[HSE06 hybrid DFT] orthorhombic ordered AgCl0.5Br0.5 (Fmm2, #42), (010) face, 17.7 Å thick film: computed smallest direct gap = 3.000 eV